DFT results

shorted capacitor of tetragonal (P4mm) PbZr0.5Ti0.5O3 (001) between Ru(0001) electrodes, 11 cation planes thick, ending in (Zr,Ti)O2, ordered alloy, hcp Ru strained to fit the film, abrupt single-domain model, at the interface that the polarization points toward; r²SCAN+rVV10 (remark: not checked against measurements); surface density of contacts between the film's Zr and the electrode's Ru 12.6 per nm²; length of the shortest contact between zirconium in the film and ruthenium in the electrode 2.62 Å; average Zr(film)–Ru(electrode) contact distance 3.10 Å